trigonal SrMgIrO6 [P312, trigonal], Mg_{i}^0 defect, 27-atom cell by DFT (r2SCAN) => largest shift of a host atom 0.235 Å
tetragonal CsCl2 [I4/mmm, tetragonal], Ar_{i}^0 defect, 30-atom cell by DFT (r2SCAN) => largest shift of a host atom 0.270 Å
triclinic NiSe2V2O10 [P-1, triclinic], Ni_{i}^0 defect, 30-atom cell by DFT (r2SCAN) => largest shift of a host atom 0.421 Å
trigonal MgScSe2 [P-3m1, trigonal], Se_{i}^0 defect, 36-atom cell by DFT (r2SCAN) => largest shift of a host atom 1.679 Å
SnGe8Si3 [Cm], neutral Ge vacancy (site 6 of 8), 24-atom cell by DFT (r2SCAN) => largest shift of a host atom 1.945 Å
trigonal ordered Sn0.5Ge0.5Se0.5Te0.5 [P3m1, trigonal], Ge_{i}^0 defect, 48-atom cell by DFT (r2SCAN) (remark: doubtful: the cells may differ in a second way, such as a distortion that only some of them made, so their differences needn't come from the stated change) => largest shift of a host atom 0.592 Å
monoclinic Ca2Al3Si4 [P2_1, monoclinic], Si_{i}^0 defect, 36-atom cell by DFT (r2SCAN) => largest shift of a host atom 0.668 Å
monoclinic CaY2Rh9 [C2/m, monoclinic], C_{i}^0 defect, 36-atom cell by DFT (r2SCAN) => largest shift of a host atom 0.601 Å
B7P4AsSb2 [Cm], neutral Li interstitial, 42-atom cell by DFT (r2SCAN) => largest shift of a host atom 0.067 Å
rhombohedral ordered Sc0.25In0.5Al0.25N [R-3m, rhombohedral], N_{i}^0 defect, 32-atom cell by DFT-PBEsol => largest shift of a host atom 0.589 Å
CsYCdBr6 [P312], neutral Li interstitial, 27-atom cell by DFT (r2SCAN) => largest shift of a host atom 0.288 Å
tetragonal Nb7V [I4/mmm, tetragonal], Vac_{V}^0 defect, 32-atom cell by DFT (r2SCAN) => largest shift of a host atom 0.069 Å
tetragonal MgLa2Pd2 [P4/mbm, tetragonal], O_{i}^0 defect, 30-atom cell by DFT (r2SCAN) => largest shift of a host atom 0.192 Å
trigonal TiAl [P3m1, trigonal], Al_{i}^0 defect, 40-atom cell by DFT (r2SCAN) (remark: doubtful: a label or description may not fit the structure that was computed) => largest shift of a host atom 2.211 Å
LaYRh2Ge4 [C2/m], neutral Ge interstitial, 32-atom cell by DFT (r2SCAN) => largest shift of a host atom 1.151 Å
tetragonal NiNbGe2 [P4/nmm, tetragonal], Ni_{i}^0 defect, 32-atom cell by DFT-PBEsol => largest shift of a host atom 0.251 Å
W2TiMoSe8 [Pmm2], neutral W interstitial, 24-atom cell by r²SCAN+rVV10 (remark: doubtful: the cells may differ in a second way, such as a distortion that only some of them made, so their differences needn't come from the stated change) => largest shift of a host atom 1.061 Å
rhombohedral Tl2InBiBr6 [R3, rhombohedral], O_{i}^0 defect, 30-atom cell by DFT-PBEsol => largest shift of a host atom 2.184 Å
monoclinic ordered Zr0.75Ti0.25Te2 [C2/m, monoclinic], F_{i}^0 defect, 24-atom cell by r²SCAN+D3(BJ) => largest shift of a host atom 0.407 Å
CdVO3 [Pnma], neutral O vacancy (4-fold site), 40-atom cell by hybrid DFT (HSE06) => largest shift of a host atom 0.388 Å
orthorhombic K2CuP [Cmcm, orthorhombic], Cu_{i}^0 defect, 32-atom cell by DFT (r2SCAN) => largest shift of a host atom 0.999 Å
WMo3S6Se2 [Imm2], neutral H interstitial, 24-atom cell by r²SCAN+D3(BJ) => largest shift of a host atom 0.077 Å
orthorhombic Ti3SnC [Cmcm, orthorhombic], He_{i}^0 defect, 30-atom cell by DFT (r2SCAN) => largest shift of a host atom 0.178 Å
Mg3GaSn4 [Pmmm], neutral H interstitial, 32-atom cell by DFT (r2SCAN) => largest shift of a host atom 0.305 Å
AgCuIn2Sn2S8 [Imm2], neutral Sn interstitial, 28-atom cell by DFT-PBEsol => largest shift of a host atom 2.228 Å
orthorhombic RuCoAl2 [Pmm2, orthorhombic], C_{i}^0 defect, 24-atom cell by DFT (r2SCAN) => largest shift of a host atom 0.387 Å
tetragonal ordered Mg0.2Cd0.8S [I-4m2, tetragonal], Cd_{i}^0 defect, 30-atom cell by DFT-PBEsol => largest shift of a host atom 1.670 Å
monoclinic Sr2H3B5O11 [C2, monoclinic], B_{i}^0 defect, 42-atom cell by hybrid DFT (HSE06) => largest shift of a host atom 1.578 Å
Ba2AlNbO6 [P4/mmm], neutral Al interstitial, 30-atom cell by DFT (r2SCAN) => largest shift of a host atom 0.547 Å
tetragonal Ca4Pd2N [I4/mmm, tetragonal], N_{i}^0 defect, 35-atom cell by DFT (r2SCAN) => largest shift of a host atom 1.032 Å
cubic IrIn2 [Fm-3m, cubic], Ir_{i}^0 defect, 24-atom cell by DFT (r2SCAN) => largest shift of a host atom 0.075 Å
rhombohedral Cs3PS3 [R3m, rhombohedral], Li_{i}^0 defect, 56-atom cell by hybrid DFT (HSE06) => largest shift of a host atom 0.888 Å